## tetragonal lanthanum yttrium aluminum oxide LaYAl2O6 [I-42m, No. 121], P = 1.5 GPa
DFT (PBE) results
computed energy gap: 3.7 eV

## hexagonal cadmium sulphide (CdS) [P63mc, No. 186]
DFT (PBE) results
computed energy gap: 1.1 eV
measured: CdS (hexagonal): band gap = 2.5 eV (direct, bulk)

## trigonal GeBi3GaTe7 [P3m1, No. 156]
rev-vdW-DF2 results
computed energy gap: 0.0 eV

## cubic Be4TeO7 [F-43m, No. 216], (111) plane strained biaxially by -1%
HSE06@PBE results
computed energy gap: 3.4 eV

## Hg3S2Se [C2]
HSE06+D3(BJ) results
computed energy gap: 1.6 eV

## trigonal copper zirconium phosphide Cu2ZrP2 [P-3m1, No. 164], -2.4% uniaxial strain parallel to [0001]
PBEsol+SOC results
computed energy gap: 0.0 eV

## hcp aluminum [P63/mmc, No. 194], [1-100]–[11-20] shear strain: +1.5%
DFT (PBE) results
computed energy gap: 0.0 eV
measured: unstrained Al (phase not stated): band gap = 0 eV (a metal, no gap)

## trigonal hafnia (HfO2) [P-3m1, No. 164]
HSE06 hybrid DFT results
computed energy gap: 6.1 eV
measured: HfO2 (phase not stated): band gap = 5.8 eV (approximate)

## hexagonal boron phosphide (BP) [P63mc, No. 186], P = 10 GPa
r2SCAN+D4 results
computed energy gap: 0.9 eV
measured: BP (sphalerite) at ambient pressure: band gap = 2.1 eV (298 K, approximate)

## tetragonal Cs2ClBr [P4/mmm, No. 123]
HSE06@PBE results
computed energy gap: 5.6 eV

## rhombohedral Ge2O3H2 [R-3, No. 148], [11-20]–[1-100] shear strain: +0.75%
GLLB-SC results
computed energy gap: 7.5 eV

## 4H-zinc sulphide
HSE06@PBE results
computed energy gap: 3.4 eV
measured: band gap = 3.85 eV (4H)

## monoclinic GeSi2O6 [C2, No. 5], (001) plane strained biaxially by +1%
DFT (PBE) results
computed energy gap: 4.5 eV

## cubic selenium (Se) [Pm-3m, No. 221]
r2SCAN+D3(BJ) results
computed energy gap: 0.0 eV
measured: Se (hexagonal tellurium structure): band gap = 1.8 eV (298 K)

## CdZnGa4O8 [F-43m], at 20 GPa
HSE06@PBE results
computed energy gap: 4.2 eV

## orthorhombic platinum nickel silicide PtNiSi2 [Pmc21, No. 26], +2% uniaxial strain parallel to [010]
r2SCAN+rVV10 results
computed energy gap: 0.0 eV

## TiNi [P-6m2]
WC results
computed energy gap: 0.0 eV
measured: TiNi (austenite, Pm-3m): band gap = 0 eV (metallic, no gap)

## monoclinic SnGe2Si3N8 [Pm, No. 6], (001) plane strained biaxially by -1.2%
HSE06@PBE results
computed energy gap: 4.0 eV

## tetragonal barium strontium titanium oxide BaSr2Ti3O9 [P4/mmm, No. 123]
HSE06 hybrid DFT results
computed energy gap: 3.3 eV

## tetragonal GeSi5N8 [I-4, No. 82]
HSE06@PBE results
computed energy gap: 5.1 eV

## monoclinic Ga2AlSbAs2 [Cm, No. 8], (001) plane strained biaxially by +2%
HSE06@PBE results
computed energy gap: 1.1 eV

## monoclinic InAl2GaAs3Sb [Cm, No. 8], ordered Cm structure with 54% unlike-atom pairs
r2SCAN+D3(BJ) results
computed energy gap: 1.0 eV

## cubic strontium fluoride
r2SCAN meta-GGA results
computed energy gap: 7.6 eV

## monoclinic strontium vanadium nitride SrVN2 [P21/c, No. 14]
vdW-DF-cx results
remark: doubtful: the gap is so narrow that the bands may be crossed or inverted
computed energy gap: 0.1 eV